Computed values

According to HSE06 hybrid DFT, Hf-site Au (AuHf) in hafnium zirconate (No. 7) (polar orthorhombic phase, Hf and Zr in alternate (001) planes, charge 0, spin 1/2, about C1 symmetry, nucleus: Au with 5 O at 2.00 to 2.20 Å, part of the defect, 2.2 Å from the atom with the most spin) (remark: transition-metal guests' couplings missed their lab check; the orbital term is left out, and may be large) has a ¹⁹⁷Au principal hyperfine coupling constant of smallest magnitude of 4.15 MHz, an intermediate-magnitude principal value of the ¹⁹⁷Au hyperfine tensor of -6.77 MHz, a largest-magnitude principal value of the ¹⁹⁷Au hyperfine tensor of 46.3 MHz and a core-polarization term of ¹⁹⁷Au A_iso of -54.6 MHz.

According to HSE06 hybrid DFT, Al on a lattice site complexed with Au on a lattice site (AlSi–AuSi) in diamond cubic elemental silicon (charge 0, spin 1, about C3v symmetry, nucleus: Au with 3 Si at 2.42 Å and 1 Al at 2.56 Å, part of the defect and with the most spin) (remark: transition-metal guests' couplings missed their lab check; the ground state is unsure; the orbital term is left out, and may be large) has a ¹⁹⁷Au principal hyperfine coupling constant of smallest magnitude of -36.0 MHz, an intermediate-magnitude principal value of the ¹⁹⁷Au hyperfine tensor of -36.0 MHz, a largest-magnitude principal value of the ¹⁹⁷Au hyperfine tensor of -67.2 MHz and a core-polarization term of ¹⁹⁷Au A_iso of -2.56 MHz.

At the HSE06 hybrid DFT level, Au on Ga's site in zinc-blende GaAs (F-43m) (charge 0, spin 1, about C3v symmetry, nucleus: Au with 4 As at 2.47 to 2.53 Å, part of the defect and with the most spin) (remark: transition-metal guests' couplings missed their lab check; the ground state is unsure; sensitive to the k-mesh; the orbital term is left out, and may be large) shows a ¹⁹⁷Au principal hyperfine coupling constant of smallest magnitude of -40.2 MHz, an intermediate-magnitude principal value of the ¹⁹⁷Au hyperfine tensor of -40.2 MHz, a largest-magnitude principal value of the ¹⁹⁷Au hyperfine tensor of -58.4 MHz and a core-polarization term of ¹⁹⁷Au A_iso of -15.7 MHz.